DFT results

At the r²SCAN level, a (0001) slab of Fe5Co4Ge (No. 166) shows an E_surf of 2.22 J m-2.